bare ruthenium(0001), reaction AlCl3 → AlCl2* + Cl* at a full inhibitor layer of aniline (bound by aniline → C6H6N* + ½ H2; 1.9 per nm²), less one molecule per cell,, 1.57 nm² periodic slab model | r2SCAN+rVV10 | net Bader charge of the reacting Ru atom at the TS: -0.01 e | net Bader charge of the reacting Al atom at the TS: 2.20 e | net Bader charge of the reacting Cl atom at the TS: -0.68 e